First-principles data

According to r2SCAN meta-GGA, an interfacial As-vacancy–2H complex at the Al2O3/GaAs(001) interface with Ga termination (1.7 Å into GaAs from interface 1 (cation-terminated top (001) face of GaAs, in contact with Al2O3)) (remark: one site in one model; the defect moves or rebonds away from this site; includes a wider rearrangement of the stack; not checked against measurements) has an energy released on binding 2 free H atoms at constant charge 0 of 5.78 eV and a dissociation energy into 2 free H atoms, Fermi level at the CBM of GaAs of 6.07 eV. According to r2SCAN meta-GGA, an O atom (bonded to 1 In and 2 Ga; 3.09 Å from the defect) at interstitial H (charge +1; as a hydroxyl; nearest metals Ga at 2.4 Å, Zn at 2.7 Å, In at 2.7 Å, Ga at 2.8 Å and In at 3.2 Å) in a-InGaZnO (In:Ga:Zn = 3:2:1) (remark: such values missed their lab check; a learned potential made the glass) has a ¹⁷O quadrupole coupling constant (C_Q) of 5.46 MHz and an EFG tensor asymmetry of 0.38. At the r2SCAN+rVV10 level, a free-standing (101) film of 8 cation layers cut from polar orthorhombic (Pca21) Hf0.5Zr0.5O2 (polar axis c, Hf and Zr in alternate planes, with 3 H2O taken up on each face and 1 × (H⁺ taken off on the positive face and H⁺ added on the negative face) per 37 Å² cell) (remark: not checked against measurements; sensitive to the arrangement of H; the k-mesh can miss a band edge) shows an E_vac − E_CBM(bulk) at the negative polar face of 1.01 eV. According to PBEsol (partly with r2SCAN force constants) + T-matrix and Boltzmann transport, a Zr dopant on an Al site (Zr_Al) in B3 aluminum antimonide (N_defect = 1e20 cm^-3, charge state +1, free-carrier scattering omitted) (remark: the same calculation in r2SCAN missed its lab check on dopants that give free carriers; the defect's scattering is probably a little low) has a lattice thermal conductivity κ_L at 200 K of 21.5 W/m-K, a lattice thermal conductivity κ_L at 400 K of 12.8 W/m-K and a lattice thermal conductivity κ_L at 600 K of 9.14 W/m-K.